Calculated properties

[r2SCAN+rVV10 with HSE06 band edges] Ti(0001) on top of Sr-terminated orthorhombic perovskite-type SrHfO3(101): electron barrier = 1.27 eV
[r2SCAN+rVV10 with HSE06 band edges] rhombohedral GeSb2Te4(0001) grown on hexagonal BN(0001): valence offset (film less substrate) = 2.12 eV, conduction offset (film less substrate) = -3.17 eV
[r2SCAN+rVV10] Cmcm LaRh(010) on Pbcn W2C(010): work of separation = 3.11 J/m², shortest distance across = 2.09 Å, contact potential = -1.92 eV
[r2SCAN+rVV10] R-3m RbSmSe2(10-14) on I-43m Li3NbO4(110): work of separation = 0.609 J/m², shortest distance across = 2.33 Å, interface dipole = 0.115 eV